Simulation summary

formula; space group; method; result
NaBiMgCl6; P-31c; r²SCAN+rVV10; "hull distance 1 meV/atom; energy of cohesion 3.25 eV/atom; mass per unit volume 3.38 g/cm3; formation energy with SOC -1.717 eV/atom"
CaYSb; I4/mmm; r²SCAN+rVV10; "minimum yttrium–antimony bond distance d_min 3.07 Å; minimum Ca–Ca interatomic distance 3.19 Å"